| formula | space group | functional | result |
|---|---|---|---|
| Ac2MnPuS6 | #148 | r²SCAN | magnitude of the Mn spin magnetic moment with spin-orbit coupling 4.15 Bohr magnetons; magnitude of the Pu spin magnetic moment with spin-orbit coupling 4.03 Bohr magnetons; total spin moment (SOC included) 8.85 μB per formula unit |
| Ra2FeWO6 | #139 | r2SCAN+U | magnitude of the Fe spin magnetic moment with spin-orbit coupling 3.45 Bohr magnetons |
| TaNi5Rh2 | #55 | r²SCAN | magnitude of the Rh spin magnetic moment with spin-orbit coupling 0.33 Bohr magnetons; total spin moment (SOC included) 3.36 μB per formula unit |
| TiRhIr2Al4 | #166 | r²SCAN | magnitude of the Ti spin magnetic moment with spin-orbit coupling 1.04 Bohr magnetons |
| WHBr6 | #2 | r2SCAN+U+rVV10 | magnitude of the W spin magnetic moment with spin-orbit coupling 0.70 Bohr magnetons |
| Rb3WCl2F6 | #164 | r2SCAN+U | magnitude of the W spin magnetic moment with spin-orbit coupling 0.41 Bohr magnetons |
| VAu | #12 | r²SCAN | magnitude of the V spin magnetic moment with spin-orbit coupling 1.32 Bohr magnetons |
| FeAt3O9 | #173 | r²SCAN | magnitude of the Fe spin magnetic moment with spin-orbit coupling 3.87 Bohr magnetons |
| MnCoSn | #59 | r²SCAN | magnitude of the Mn spin magnetic moment with spin-orbit coupling 3.68 Bohr magnetons; magnitude of the Co spin magnetic moment with spin-orbit coupling 1.39 Bohr magnetons |
| BaPbMnS3 | #63 | r2SCAN+rVV10 | magnitude of the Mn spin magnetic moment with spin-orbit coupling 4.06 Bohr magnetons |
| KCmS4 | #125 | r²SCAN | Cm spin moment magnitude (with SOC) 6.57 Bohr magnetons |
| Na3Pu2SbSe6 | #12 | r2SCAN+rVV10 | magnitude of the Pu spin magnetic moment with spin-orbit coupling 4.64 Bohr magnetons; total spin moment (SOC included) 9.70 μB per formula unit |
| PuCu2 | #74 | r²SCAN | magnitude of the Pu spin magnetic moment with spin-orbit coupling 4.66 Bohr magnetons |
| TlCu4F7 | #71 | r²SCAN | magnitude of the Cu spin magnetic moment with spin-orbit coupling 0.42 Bohr magnetons; total spin moment (SOC included) 1.99 μB per formula unit |
| K3Np2PuTe6 | #12 | r2SCAN+rVV10 | magnitude of the Np spin magnetic moment with spin-orbit coupling 3.71 Bohr magnetons; magnitude of the Pu spin magnetic moment with spin-orbit coupling 4.83 Bohr magnetons; total spin moment (SOC included) 12.63 μB per formula unit |
| Gd2NiPtO6 | P21/c | r2SCAN+U | magnitude of the Gd spin magnetic moment with spin-orbit coupling 6.82 Bohr magnetons; magnitude of the Ni spin magnetic moment with spin-orbit coupling 1.66 Bohr magnetons; total spin moment (SOC included) 1.99 μB per formula unit |
| CaCu3Ir4O12 | Im-3 | r²SCAN | magnitude of the Cu spin magnetic moment with spin-orbit coupling 0.49 Bohr magnetons; total spin moment (SOC included) 0.57 μB per formula unit |
| Cs3PuSb2Te6 | C2/m | r2SCAN+rVV10 | magnitude of the Pu spin magnetic moment with spin-orbit coupling 4.80 Bohr magnetons |
| Ba2CoPtO6 | P-3m1 | r2SCAN+U | magnitude of the Co spin magnetic moment with spin-orbit coupling 1.05 Bohr magnetons |
| Na2CeBiS4 | P2/m | r²SCAN | magnitude of the Ce spin magnetic moment with spin-orbit coupling 0.98 Bohr magnetons; total spin moment (SOC included) 0.99 μB per formula unit |
| Gd6IrO12 | R-3 | r²SCAN | magnitude of the Gd spin magnetic moment with spin-orbit coupling 6.80 Bohr magnetons; magnitude of the Ir spin magnetic moment with spin-orbit coupling 1.14 Bohr magnetons |
| Mo6Fe3PtN2 | #4 | r²SCAN | magnitude of the Fe spin magnetic moment with spin-orbit coupling 2.78 Bohr magnetons; total spin moment (SOC included) 7.77 μB per formula unit |
| Pb3CuGe5O14 | C2/c | r²SCAN | magnitude of the Cu spin magnetic moment with spin-orbit coupling 0.68 Bohr magnetons; total spin moment (SOC included) 1.00 μB per formula unit |
| Pu3Co | #63 | r²SCAN | magnitude of the Co spin magnetic moment with spin-orbit coupling 1.15 Bohr magnetons |
| Co2Ta2O7 | #12 | r2SCAN+U | magnitude of the Co spin magnetic moment with spin-orbit coupling 2.59 Bohr magnetons |
| Cs2BaPu2O7 | I4/mmm | r²SCAN | magnitude of the Pu spin magnetic moment with spin-orbit coupling 2.42 Bohr magnetons |
| Ce3Ir2Cu2Si4 | #71 | r²SCAN | magnitude of the Ce spin magnetic moment with spin-orbit coupling 0.77 Bohr magnetons |
| La2BiNiO6 | P21/c | r2SCAN+U | magnitude of the Ni spin magnetic moment with spin-orbit coupling 1.61 Bohr magnetons; total spin moment (SOC included) 1.02 μB per formula unit |
| K3Y2PuS6 | #12 | r2SCAN+rVV10 | magnitude of the Pu spin magnetic moment with spin-orbit coupling 4.55 Bohr magnetons; total spin moment (SOC included) 4.86 μB per formula unit |
| Gd2PoS2 | #164 | r2SCAN+rVV10 | magnitude of the Gd spin magnetic moment with spin-orbit coupling 6.94 Bohr magnetons |
| Y2Ta2GeSi | #99 | r²SCAN | magnitude of the Y spin magnetic moment with spin-orbit coupling 0.21 Bohr magnetons; total spin moment (SOC included) 1.28 μB per formula unit |
| CsSr2NpO5 | #71 | r²SCAN | magnitude of the Np spin magnetic moment with spin-orbit coupling 1.67 Bohr magnetons |